formula  symmetry  system  method  result
Ni3Mn3Ga2  #47  in the Ni3Zn3Ga2 lattice  DFT-r2SCAN  mean density of states in a window of roughly ±0.2 eV centred on EF 0.451 states/eV per atom; electron spin polarization in an energy window around EF -28.58 %; G_Hill 69.29 GPa; Hill-averaged Young's modulus 181.2 GPa; largest single-site spin moment (m_max) 3.701 μ_B; isotropic Poisson ratio (VRH) 0.307
IrCuZnGa  #119  -  DFT-PBEsol  mean density of states in a window of roughly ±0.2 eV centred on EF 0.310 states/eV per atom; average band velocity magnitude at EF 7.189 10⁵ m/s
LaNiCd  #189  -  DFT-PBEsol  mean density of states in a window of roughly ±0.2 eV centred on EF 0.701 states/eV per atom
Zr4HfSiN2  #187  -  DFT (LDA)  mean density of states in a window of roughly ±0.2 eV centred on EF 0.600 states/eV per atom